First-principles data

compound	space group	system	method	remark	result
VPt3	-	slab cut parallel to the (001) plane, approximately 9 Å in thickness, {0001}-oriented in the parent hexagonal frame, rhodium in place of the outermost platinum	HSEsol	-	theoretical E_gap 0.0 eV
tetragonal Cu2AlBS4 (100)	I-4	5.1 Å thin film	GGA-PBEsol	doubtful: the cells may differ in a second way, such as a distortion that only some of them made, so their differences needn't come from the stated change	surface energy γ 0.9 J/m²
monoclinic Sc6S2Se	C2/m	-	r2SCAN meta-GGA	-	E_form -1.2 eV per atom
Hf2SnSe6	-	neutral Se vacancy in a sheet, supercell size: 36 atoms	HSE06 hybrid DFT	-	EA 5.2 eV
In4GaP2As3	P1	neutral Ga-on-P antisite (next to 2 Ga and 2 In), 30-atom cell, from the pure elements	r2SCAN meta-GGA	doubtful	E_f 2.0 eV
trigonal CsCu3O2	P-3m1	Pt-for-Cu substitution, Pt doping level: 5.56%	r2SCAN meta-GGA	doubtful: the moment doesn't fit the electron count, so bands are partly filled on this k-mesh	total magnetic moment per cell 0.783 Bohr magnetons; maximum spin magnetic moment on a single atom 0.212 Bohr magnetons
tetragonal La2FeAlO6 (100)	I4/m	8.1 Å thin film	HSE06 hybrid DFT	not the ground state	mean nearest-neighbour (NN) spacing 1.979 Å; film thickness measured between the outermost atomic centers 7.439 Å; shortest interatomic distance 1.810 Å
monoclinic Ba2ZnO3	C2/c	Y-for-Ba substitution (site 1 of 2), sublattice concentration 1/8	vdW-DF2	doubtful: the moment doesn't fit the electron count, so bands are partly filled on this k-mesh	total magnetic moment per cell 0.875 Bohr magnetons; maximum spin magnetic moment on a single atom 0.141 Bohr magnetons
monoclinic Ga6Te4SeS	Cm	-	r2SCAN+D4	-	theoretical E_gap 1.3 eV
Ti2NbPt3	Imma	(001) surface, 17.7 Å film	GGA-PBEsol	-	net spin moment 0.0 μB per atom
tetragonal CrRhPt14	P4/mmm	-	PBEsol+DMFT	-	maximum dynamically screened moment of a d shell in the paramagnetic state 3.320 Bohr magnetons; highest instantaneous on-site magnetic moment of the d electrons 3.603 Bohr magnetons
SrCaMo2O8	I-4m2	W substituting for Mo (site 1 of 2), 1 in 8	HSE06 hybrid DFT	doubtful: two programs disagree under PBEsol	substitution energy E_sub -0.6 eV
cubic YRhZn4	F-43m	-	r2SCAN meta-GGA	-	cell parameter a 7.180 Å
trigonal Hf6BGe2	P31m	W-for-Hf substitution (14-fold site), sublattice concentration 1/18	rev-vdW-DF2	doubtful: it includes the strain energy of another functional's geometry	substitution energy E_sub 0.4 eV
tetragonal SrPtGe3 (100)	I4mm	9.0 Å thin film	r2SCAN meta-GGA	doubtful	mean density of states in a window of roughly ±0.2 eV centred on EF 0.348 states/eV per atom
Ti6Cr2C3N5	P1	neutral C vacancy (site 2 of 3), 32-atom cell	r2SCAN meta-GGA	-	mean density of states in a window of roughly ±0.4 eV centred on EF 0.315 states/eV per atom; spin polarisation of the electronic states near the Fermi level -8.04 %; total magnetic moment per cell 8.773 Bohr magnetons; maximum spin magnetic moment on a single atom 2.366 Bohr magnetons